When YMnRuP2 in I-4m2 is calculated with PBEsol+DMFT, the largest lasting moment of a d shell in the paramagnet is 0.379 μB, the largest instantaneous moment of a d shell is 1.923 μB and the mass enhancement of the quasiparticles is 1.300.